tetragonal CSe2 (space group P42/mnm), at 2 GPa by r2SCAN0 -> computed bandgap energy 3.31 eV